DFT results

According to HSE, S substituting for Se in a sheet of CoSe (1 in 18) (remark: doubtful: the cells may differ in a second way, such as a distortion that only some of them made, so their differences needn't come from the stated change) has a work function of 4.69 eV.

At the r2SCAN+SOC level, zirconium monogermanide(001) surface (Pnma) (8.1 Å thin film) shows a work function of 3.77 eV.

According to r²SCAN, a film, in (110) orientation, of GaNi3Mn (around 8 Å in thickness, indices relative to the ordered structure's axes, outermost Ni exchanged for Pd) (remark: doubtful: this method may have relaxed the cell to another structure than the given one) has a work function of 4.43 eV.

At the GGA-PBEsol level, a film, in (101) orientation, of Zn4Sc5La (roughly 10 angstroms thick, using the ordered phase's crystallographic axes) shows a work function of 3.58 eV.

According to GGA-PBEsol, Co5BSi2(101) surface (I4/mcm) (9.6 Å thin film) has a work function of 4.90 eV.

According to r²SCAN, a two-dimensional crystal of V2PtS6 has a work function of 5.66 eV.

According to LDA, SnTiScN(10-10) surface (P6_3mc) (13.7 Å thin film) has a work function of 3.08 eV.

According to HSE, Zn4Cu2Mg(10-11) surface (R-3m) (10.8 Å thin film) (remark: doubtful: the cells may differ in a second way, such as a distortion that only some of them made, so their differences needn't come from the stated change) has a work function of 4.16 eV.

At the r²SCAN level, Au3Pd7(110) surface (C2/m) (7.6 Å thin film) shows a work function of 5.09 eV.

At the r²SCAN level, AuPt2Ru(11-20) surface (R-3m) (8.3 Å thin film) shows a work function of 5.07 eV.

At the GGA-PBEsol level, the (11-20) surface of HfZrSbAs (P-3m1) (5.8 Å film) shows a work function of 4.13 eV.

According to vdW-DF-C09, Al3PdNb2(10-10) surface (P6_3/mmc) (4.5 Å thin film) has a work function of 3.91 eV.

According to MS0, Ag2Ca3Ba2(110) surface (C2/m) (4.2 Å thin film) has a work function of 2.40 eV.

At the r²SCAN level, In2BP3(100) surface (I-4m2) (5.6 Å thin film) (remark: doubtful) shows a work function of 5.02 eV.

According to r²SCAN, NiPd2Co(11-20) surface (R3m) (4.0 Å thin film) has a work function of 4.47 eV.

According to GGA-PBEsol, the (110) surface of Ba5Ca (Amm2) (9.1 Å film) (remark: doubtful: the cells may differ in a second way, such as a distortion that only some of them made, so their differences needn't come from the stated change) has a work function of 2.38 eV.